At the r²SCAN level, the N-S pair (interstitial N and S on Mo's site) in Mo (Im-3m) (108-site supercell, 2.40 Å apart, sharing no host neighbours, N beside 5 Mo) shows a S off-site displacement of 0.98 Å.